First-principles data

Calculations on Rh(C₂H₄)₂ on Si-terminated MnP-type RhSi(011), axes b < a < c with rev-vdW-DF2 (remark: this method missed its lab check) yield an E_form (ref. Rh(s), CH₄(g), H₂(g)) of 2.74 eV.
With HSE06 hybrid DFT, we obtain for one F atom replacing one O atom in amorphous In-Ga oxide (In:Ga atomic ratio 1:2) (on a threefold O site with Ga neighbors at 1.86, 1.87 and 2.06 Å in the pristine host, Fermi energy at the conduction band edge, with respect to ½F₂ and ½O₂) (remark: a learned potential made the glass; not checked against measurements; one site in one model; includes a lasting rearrangement of the glass) a charged-state formation energy (q = -1) of 1.25 eV.
Calculations on the band of the wag of SiH2 bonded to two O (mixed with the Si-O stretch of OH bonded to Si; one mode per cell) at the reacting site after the step O-SiH2I* + H2O → O-SiH2(OH)* + HI (earlier: SiH2I2 binds at O-H and loses I as HI) on α-cristobalite SiO2(101) with 4.9 single silanols per nm² (1.6 nm² cell) with rev-vdW-DF2 (remark: such values missed their lab check in r2SCAN+rVV10; the product may have lower forms) yield a band position (harmonic approximation) of 902 cm-1.
With r²SCAN on HSE06 geometries, we obtain for the point defect F_{O} in ordered Hf₀.₅Zr₀.₅O₂ in Pc (polar orthorhombic phase, Hf and Zr in alternate (001) planes, charge 0, spin 1/2, on the O site with 1 Hf and 2 Zr at a mean 2.11 Å, about C1 symmetry, nucleus: Hf with 7 O at 2.04 to 2.27 Å, 3.49 Å from the atom with the most spin) (remark: hardly checked against measurements for such a metal; the isotropic part lacks core polarization) a ¹⁷⁷Hf Fermi contact hyperfine interaction of 4.66 MHz and a ¹⁷⁷Hf anisotropic hyperfine parameter b (A∥ = a + 2b) of -0.36 MHz.
Calculations on antiperovskite InLa₃N (at the r2SCAN equilibrium geometry) with LAK + Boltzmann transport with a constant relaxation time (remark: the same calculation in r2SCAN missed its lab check on Hall coefficients for a constant mean free path; without dispersion, so weakly bound layers or chains may lie too far apart) yield a weak-field ordinary Hall coefficient at 295 K of -5.27 ×10⁻¹⁰ m³/C.
Calculations on a Cl atom (bonded to Mo) of intact adsorbed MoCl5 on bare W(110) (coverage 0.88 per nm²) with r²SCAN ΔSCF on r²SCAN+rVV10 geometries (remark: its lab check passed, but had no case like this; may be in another magnetic state; at best metastable, as a reacted form is lower; a charge-transfer final state, so the main line may lie higher) yield a Cl 2p3/2 core-level binding energy (CLBE, Fermi-level reference, aligned to one measured peak) of 196.89 eV.
With LAK on r²SCAN geometries, we obtain for an O atom (bonded to 1 Ga and 2 Zn; 3.95 Å from the defect) at an O vacancy holding one H (charge -1; as H on metal; the missing O was bonded to 1 In, 1 Ga and 2 Zn; nearest metals Zn at 1.9 Å, Zn at 2.1 Å, In at 2.7 Å, Ga at 2.7 Å and Zn at 3.1 Å) in amorphous InGaZnO₄ (remark: such values missed their lab check; a learned potential made the glass; metals trap two of the electrons, and in HSE06 such forms are almost never as stable as charge +1) a ¹⁷O quadrupole coupling constant (C_Q) of 5.54 MHz.
With r2SCAN meta-GGA, we obtain for a Zn atom (neighbours O at 1.96, 2.01 and 2.06 Å; nearest metal Zn at 2.77 Å; 3.25 Å from the defect) with the most spin in its sphere at an O vacancy holding one H (charge 0; as H on metal; the missing O was bonded to 4 Zn; nearest metals Zn at 1.8 Å, Zn at 1.8 Å, Zn at 2.2 Å, Zn at 2.7 Å and Zn at 3.3 Å) in amorphous Ga-Zn oxide (Ga:Zn = 1:5) (remark: not checked against measurements; a learned potential made the glass; it may ionize in a larger cell; the isotropic part lacks core polarization; this form is never the stable one in HSE06) a ⁶⁷Zn isotropic hf coupling of 385 MHz, a smallest-magnitude principal value of the ⁶⁷Zn hyperfine tensor of 373 MHz, a ⁶⁷Zn hyperfine coupling A_yy (intermediate-magnitude principal value) of 377 MHz and a principal ⁶⁷Zn hyperfine coupling constant of largest magnitude of 406 MHz.
With TASK, we obtain for an O vacancy near the interface of Hf0.5Zr0.5O2/SiO2 on Si(001) (2.8 Å into the amorphous Hf0.5Zr0.5O2 from interface 3, the second interface of SiO2 with Hf0.5Zr0.5O2, at a site bonded to 1 Hf + 3 Zr) (remark: one site in one model; the defect moves or rebonds away from this site; a lower structure may be missing; the same calculation in HSE06 missed its lab check) a (+2/0) charge transition level above the Si VBM of 0.47 eV.
With r²SCAN-D4/SMD//B3LYP-D4, we obtain for the Si(NH₂)₂F-NHSiH₃ + H2O reaction in aqueous solution (Si–N cleavage, silicon nitride cluster model) (competing associative path, not the lowest found, 6 extra explicit waters, pure water) (remark: this method missed its lab check; ωB97M-V's Si-N barriers are far below those from measured etch rates) a Gibbs free energy barrier at 25 °C (largest rise from the reactants or any preceding minimum) of 50.5 kJ/mol.
With r²SCAN+rVV10, we obtain for the reaction C2H5S* → C2H4 + SH* at a full inhibitor layer of diethyl sulfide (bound by Et2S → C2H5S* + C2H5*; 2.6 per nm²) on bare Mo(110) (1.54 nm² cell) (remark: this method missed its lab check on layers' densities and losses; a higher saddle may lie on the way; the reference surface relaxed to a lower form; the saddle may be that of another motion) an energy barrier to reaction of 1.46 eV.
With transition-state theory on ωB97M-V//PBE0-D3(BJ), we obtain for the gas-phase reaction Ru(EtCp)2 + H2O → Ru(EtCp)(OH) + EtCpH (remark: not checked against measurements; the saddle lies below the separated products; the barrier from the reactants' complex may be much higher) a lg(k′/s⁻¹) at 200 °C and 100 Pa coreactant partial pressure, pseudo-first-order of -20.6, a lg(k′/s⁻¹) at 300 °C and 100 Pa coreactant partial pressure, pseudo-first-order of -16.5 and a lg(k′/s⁻¹) at 400 °C and 100 Pa coreactant partial pressure, pseudo-first-order of -13.6.
Calculations on the point defect Hfᵢ in HfSi₂ in Cmcm (most favourable hollow-site position identified, excluding dumbbell configurations) with PBEsol + dilute-defect thermodynamics with r²SCAN vibrations (remark: not checked against measurements) yield a lg c_d at thermal equilibrium, 400 °C, stoichiometric material, c_d per lattice site of -42.5, a log10 of the equilibrium defect concentration per lattice site at 400 °C with 0.2 at.% excess Hf of -33.6 and a log10 of the equilibrium defect concentration per lattice site at 400 °C with 0.2 at.% excess Si of -46.9.
Calculations on the reaction Hf(NMe2)4 → Hf(NMe2)3* + NMe2* (dissociative adsorption) on bare MgO(100) (1.41 nm² cell) with RPBE//r²SCAN+rVV10 (remark: not checked against measurements) yield a reactant adsorption energy (negative if bound) of 0.97 eV.
Calculations on tetrakis(dimethylamido)hafnium adsorbed on a full inhibitor layer of (dimethylamino)trimethylsilane (bound by SiMe3(NMe2) + H* → SiC3H9* + C2H7N; 3.4 per nm²), less one molecule per cell, on a-TiO₂ with a surface OH coverage of 4.1 per nm² (1.46 nm² supercell) with transition-state theory on HSE06-D3(BJ)//r²SCAN+rVV10 (remark: not checked against measurements; one patch of a glass that a learned potential made; with estimated vibrations) yield an Arrhenius activation energy of molecular desorption at 250 °C of 0.85 eV, a common logarithm of k_des in s⁻¹ for the molecularly adsorbed species leaving intact at 150 °C of 8.9, a common logarithm of k_des in s⁻¹ for the molecularly adsorbed species leaving intact at 250 °C of 10.9 and a common logarithm of k_des in s⁻¹ for the molecularly adsorbed species leaving intact at 350 °C of 12.2.
Calculations on the formation of the FeCl(CO)⁺/Cl⁻ ion pair in electron collisions with free FeCl₂(CO) molecules with PBE0-D3(BJ)//ωB97X-D3(BJ) (remark: not checked against measurements) yield a thermochemical threshold E_th(0 K) of 8.21 eV.